Computed values

Q: What does DFT-PBEsol give for an ultrathin sheet of titanium selenide (TiSe2) (in-plane ε_xx = ε_yy = +2%)?
A: The work function Φ is 5.41 eV.